clean (111) surface of copper, reaction Hf(NMe2)4 → Hf(NMe2)3* + NMe2* (Hf(NMe2)4 = tetrakis(dimethylamido)hafnium) at a full inhibitor layer of 1,3-diisopropylimidazol-2-ylidene (bound by IiPr → IiPr*; 1.3 per nm²), 10 Pa gas pressure, 1.48 nm² cell by transition-state theory on rev-vdW-DF2//r2SCAN+rVV10 (remark: not checked against measurements; an unconfirmed saddle; the inhibitors move aside, over an unknown barrier; the product can fall back, so it assumes a further step that takes 1 s; with estimated vibrations) → log10 of the net rate per site in s⁻¹, ignoring competing reactions (150 °C) -34.7, log10 of the net rate per site in s⁻¹, ignoring competing reactions (250 °C) -31.6, log10 of the net rate per site in s⁻¹, ignoring competing reactions (350 °C) -29.4
amorphous SiO₂ surface with an OH density of 4.1 nm⁻², reaction Co(CO)3(NO) → Co(CO)2(NO)* + CO at a full inhibitor layer of (dimethylamino)trimethylsilane (bound by SiMe3(NMe2) + H* → SiC3H9* + C2H7N; 2.8 per nm²), 10 Pa gas pressure, 1.45 nm² cell by transition-state theory on r2SCAN+rVV10 (remark: not checked against measurements; one patch of a glass that a learned potential made; the slab has a lower form; with estimated vibrations) → log10 of the net rate per site in s⁻¹, ignoring competing reactions (150 °C) -14.6, log10 of the net rate per site in s⁻¹, ignoring competing reactions (250 °C) -11.7, log10 of the net rate per site in s⁻¹, ignoring competing reactions (350 °C) -9.7
clean (100) surface of TiN, reaction SiMe2(nOct)(NMe2) → C12H28NSi* + H* (by C-H scission, with the H going to the surface's N; SiMe2(nOct)(NMe2) = (dimethylamino)dimethyl(octyl)silane), 10 Pa gas pressure, 1.78 nm² cell by transition-state theory on rev-vdW-DF2//r2SCAN+rVV10 (remark: this method missed its lab check on sticking probabilities; crowded by its periodic images; the product can fall back, so it assumes a further step that takes 1 s; with estimated vibrations) → log10 of the net rate per site in s⁻¹, ignoring competing reactions (150 °C) -11.3, log10 of the net rate per site in s⁻¹, ignoring competing reactions (250 °C) -11.9, log10 of the net rate per site in s⁻¹, ignoring competing reactions (350 °C) -12.6, log10 of the net rate per site in s⁻¹, ignoring competing reactions (450 °C) -13.1
clean (110) surface of tungsten, reaction MoO2Cl2 → MoOCl2* + O* at a full inhibitor layer of butanethiol (bound by BuSH → C4H9S* + ½ H2; 6.1 per nm²), less one molecule per cell,, 10 Pa gas pressure, 1.48 nm² cell by transition-state theory on optB88-vdW//r2SCAN+rVV10 (remark: not checked against measurements; from a constrained structure, not a true saddle; the adsorbed precursor is ionized, so this holds only at about one per cell; the rate leaves out the wait in a deeper state, so may be far too fast; the reference layer relaxed to a lower form; the top may be a constrained point on the way into the layer; with estimated vibrations) → log10 of the net rate per site in s⁻¹, ignoring competing reactions (250 °C) 4.2, log10 of the net rate per site in s⁻¹, ignoring competing reactions (400 °C) 3.9, log10 of the net rate per site in s⁻¹, ignoring competing reactions (550 °C) 3.4
hydroxylated m-HfO₂(1̄11) (2.3 terminal OH/nm², 2.3 bridging OH/nm²), reaction [C6H5N]H* + Hf(NMe2)4 → [C6H5N]Hf(NMe2)3* + HNMe2 (Hf(NMe2)4 = tetrakis(dimethylamido)hafnium) at a full inhibitor layer of aniline (bound by aniline + OH* → C6H6N* + H2O; 4.6 per nm²), less one molecule per cell,, 10 Pa gas pressure, 1.31 nm² cell by transition-state theory on optB88-vdW//r2SCAN+rVV10 (remark: not checked against measurements; from a constrained structure, not a true saddle; the final products' energy is unknown; with estimated vibrations) → log10 of the net rate per site in s⁻¹, ignoring competing reactions (150 °C) -48.3, log10 of the net rate per site in s⁻¹, ignoring competing reactions (250 °C) -40.7, log10 of the net rate per site in s⁻¹, ignoring competing reactions (350 °C) -35.6
clean (101̄0) surface of ruthenium, reaction [C6H5N]H* + Hf(NMe2)4 → [C6H5N]Hf(NMe2)3* + HNMe2 (Hf(NMe2)4 = tetrakis(dimethylamido)hafnium) at a full inhibitor layer of aniline (bound by aniline → C6H6N* + ½ H2; 3.3 per nm²), 10 Pa gas pressure, 0.92 nm² cell by transition-state theory on r2SCAN+rVV10 (remark: not checked against measurements; crowded by its periodic images; r2SCAN+rVV10's magnetism here may be an artefact; with estimated vibrations) → log10 of the net rate per site in s⁻¹, ignoring competing reactions (150 °C) -13.0, log10 of the net rate per site in s⁻¹, ignoring competing reactions (250 °C) -11.9, log10 of the net rate per site in s⁻¹, ignoring competing reactions (350 °C) -11.0